DFT results

When hexagonal Ti2SiN (P63/mmc) is calculated with r2SCAN, the shear modulus G is 122 GPa and the Young's modulus of elasticity is 303 GPa. When monoclinic Sn3Se4 (C2/m) is calculated with r2SCAN+rVV10, the volume per atom is 27.1 Å^3/atom. When monoclinic AgCuFeO4 (C2/m) is calculated with r2SCAN+U, the D_calc is 5.91 g/cc and the energy relative to the most stable decomposition products is 115 meV per atom. When rhombohedral Th2Fe17 (R-3m) is calculated with r2SCAN+DMFT at 600 K with a fixed double counting, the spectral weight on magnetic ions normalised to the total at the poorer edge of the DMFT energy gap, assigned 0 if there is no gap or a broad band sets it is 0.00 % and the mean persistent Fe moment (DMFT) is 1.25 μ_B. We ran r2SCAN on tetragonal Nb4N5 (I4/m) and found that its shear modulus G is 171 GPa and its Young's modulus of elasticity is 429 GPa. When tetragonal FePt2 (I41/amd) is calculated with r2SCAN, the formation energy per atom is -0.31 eV/atom. When Ti2Co5SiB2 (P4/mbm) is calculated with r2SCAN, the formation energy per atom is -0.55 eV/atom. When tetragonal ScAsSe (P4/nmm) is calculated with r2SCAN+rVV10, the net spin moment is 0.00 μB/atom. We ran r2SCAN+U on monoclinic Mn3(AsO4)2 (P21/c) and found that its shear modulus G is 33 GPa and its Young's modulus of elasticity is 88 GPa. We ran r2SCAN+rVV10 on rhombohedral PbTi(BO3)2 (10-17) (R-3) and found that its surface energy σ is 0.73 J/m^2. We ran r2SCAN on monoclinic Pd4AuBi (C2/m) and found that its D_calc is 13.61 g/cc, its energy relative to the most stable decomposition products is 27 meV per atom, its cohesive energy per atom is 3.86 eV/atom and its DOS at the Fermi level is 0.44 per eV per atom. We ran r2SCAN+rVV10 on triclinic BaAs2P (P-1) and found that its calculated band-gap energy is 0.00 eV.